Simulation summary

Lu$_{2}$In$_{3}$P$_{5}$ (space group Cmc2$_{1}$) was studied in r2SCAN+rVV10, where its V/N equals 26.8 Å³ per atom. Within r2SCAN+U, PdTiO$_{2}$ (space group Pm) is found to have a V/N of 12.3 Å³ per atom. K$_{3}$MoN$_{3}$ (space group Cmcm) was studied in DFT-r2SCAN, where its V/N equals 19.7 Å³ per atom. MoSbS4 (space group P-1) was studied in r2SCAN+rVV10, where its V/N equals 21.4 Å³ per atom. Within DFT-r2SCAN, Cu$_{2}$Au$_{4}$O$_{3}$ (space group Pm) is found to have a V/N of 13.4 Å³ per atom. CuMgV2O6 (space group Pna21) was studied in r2SCAN+U, where its V/N equals 10.4 Å³ per atom. Mo4Co3Si5 (space group Amm2) was studied in DFT-r2SCAN, where its V/N equals 12.2 Å³ per atom. Within r2SCAN+rVV10, ScSnSbS$_{5}$ (space group P2$_{1}$/m) is found to have a V/N of 24.8 Å³ per atom. Within DFT-r2SCAN, Ba3Ca2O5 (space group R-3m) is found to have a V/N of 18.1 Å³ per atom. Mn$_{2}$RuP (space group P4/mmm) was studied in DFT-r2SCAN, where its V/N equals 12.9 Å³ per atom. Within r2SCAN+rVV10, Ge$_{2}$Se$_{3}$ (space group C2/m) (non-spin-polarized) is found to have a V/N of 27.9 Å³ per atom. Sr$_{4}$Bi$_{2}$Te (space group I$\bar{4}$2d) was studied in optB86b-vdW, where its V/N equals 36.0 Å³ per atom. FeAl4 (space group C2/m) (no spin) was studied in DFT-r2SCAN, where its V/N equals 14.8 Å³ per atom. Within DFT-r2SCAN, ZrTi$_{2}$C (space group P6$_{3}$/mmc) is found to have a V/N of 15.6 Å³ per atom. PdSc2O4 (space group P2/c) was studied in DFT-r2SCAN, where its V/N equals 12.5 Å³ per atom. Mg$_{3}$Sn (space group I4/mmm) was studied in DFT-r2SCAN, where its V/N equals 22.4 Å³ per atom.